{"formula": "TiVCP", "sg": "No. 164", "xc": "DFT (r2SCAN)", "unscreened Drude ħω_p [eV]": 2.87, "energy of the lowest plasmon mode [eV]": 21.90, "percentage of solar radiation absorbed by an opaque slab [%]": 44, "visible light transmittance of a 10 nm film [%]": 25, "spectral width of the hyperbolic regime [eV]": 0.00, "mean ε2 over 800–2500 nm (interband only, no Drude term)": 43}
{"formula": "NiF2", "sg": "No. 60", "xc": "r2SCAN+U", "mean Bader charge on nickel atoms [e]": 1.51, "mean Bader charge on fluorine atoms [e]": -0.75}
{"formula": "BiNiTaO6", "sg": "No. 102", "xc": "r2SCAN+U", "n(Bi 6s) per atom summed over filled states": 1.0, "centre of gravity of the occupied Bi 6s states with respect to the top of the valence band [eV]": -9.15, "n(Bi 6p) per atom summed over filled states": 1.0, "centre of gravity of the occupied Bi 6p states with respect to the top of the valence band [eV]": -4.54, "n(Ni 3d) per atom summed over filled states": 8.2, "centre of gravity of the occupied Ni 3d states with respect to the top of the valence band [eV]": -2.20}
{"formula": "Sc4HfAs5", "sg": "No. 71", "xc": "DFT (r2SCAN)", "Re εr at 633 nm wavelength": 11, "imaginary part of the dielectric function at 633 nm": 11}
{"formula": "LaSeS", "sg": "No. 139", "xc": "DFT (r2SCAN)", "Drude plasma frequency [eV]": 5.07, "root-mean-square Fermi velocity [×10⁵ m/s]": 12.2, "resistivity–mean free path product (ρλ) [×10⁻¹⁶ Ω m²]": 24.1, "lowest plasma frequency ωp [eV]": 0.61, "ωp,max [eV]": 6.19, "resistivity–mean free path product along the best axis [×10⁻¹⁶ Ω m²]": 16.3}
{"formula": "TaVC", "sg": "No. 156", "xc": "DFT (r2SCAN)", "first-neighbor distance r(V–C) [angstrom]": 2.05, "first-neighbor distance r(Ta–C) [angstrom]": 2.17}
{"formula": "Sc4AgInGa2", "sg": "No. 166", "xc": "DFT (r2SCAN)", "imaginary part of the dielectric constant due to interband transitions at 3 eV": 14, "imaginary part of the dielectric constant due to interband transitions at 5 eV": 9.2}
{"formula": "K3Na3N2O8", "sg": "No. 60", "xc": "r2SCAN + SOC", "energy separation of the spin-split valence bands [meV]": 0.00, "spin-splitting coefficient αVB [eV Å]": 0.00, "magnitude of the conduction-band spin splitting [meV]": 0.00, "spin-splitting parameter α of the conduction band [eV Å]": 0.00}